formula; space group; theory; result
RbPd2Se3; R-3m; r²SCAN with independent particles and HSE06's gap; theoretical maximum solar cell efficiency for a film 50 nm thick 23.8 %
Sn3GeTeS3; Pmn21; r²SCAN with independent particles and HSE06's gap; theoretical maximum solar cell efficiency for a film 50 nm thick 12.1 %
Sr7Ge2Te2S7; Pmn21; r²SCAN with independent particles and HSE06's gap; theoretical maximum solar cell efficiency for a film 50 nm thick 21.9 %
Rb2Na2BaP2; P21/m; an independent-particle absorption spectrum (r²SCAN+rVV10, shifted to HSE06's gap); "theoretical maximum solar cell efficiency for a film 50 nm thick 17.3 %; birefringence Δn at 589 nm 0.273; real part of the complex refractive index at 589 nm 2.70; calculated absorption onset offset E_onset − Eg 0.16 eV"
KPd2Se3; R-3m; r²SCAN with independent particles and HSE06's gap; theoretical maximum solar cell efficiency for a film 50 nm thick 22.4 %
In3TaTe4; I-43m; r²SCAN with independent particles and HSE06's gap; theoretical maximum solar cell efficiency for a film 50 nm thick 17.1 %
K2Na3Au5H15; Fmmm; r²SCAN with independent particles and HSE06's gap; theoretical maximum solar cell efficiency for a film 50 nm thick 24.9 %
InSiTe3; R-3; r²SCAN with independent particles and HSE06's gap; theoretical maximum solar cell efficiency for a film 50 nm thick 18.1 %
RbAuBrCl2; C2/m; an independent-particle absorption spectrum (r²SCAN+rVV10, shifted to HSE06's gap); "theoretical maximum solar cell efficiency for a film 50 nm thick 25.1 %; birefringence Δn at 589 nm 0.207; real part of the complex refractive index at 589 nm 1.84; calculated absorption onset offset E_onset − Eg 0.09 eV"
K2PdSe2; Immm; r²SCAN with independent particles and HSE06's gap; theoretical maximum solar cell efficiency for a film 50 nm thick 5.4 %
PtGeS; Pca21; r²SCAN with independent particles and HSE06's gap; theoretical maximum solar cell efficiency for a film 50 nm thick 12.3 %
K5AuAs2; P63/mmc; an independent-particle absorption spectrum (r²SCAN+rVV10, shifted to HSE06's gap); "theoretical maximum solar cell efficiency for a film 50 nm thick 10.0 %; birefringence Δn at 589 nm 1.873; real part of the complex refractive index at 589 nm 3.36; calculated absorption onset offset E_onset − Eg 0.52 eV"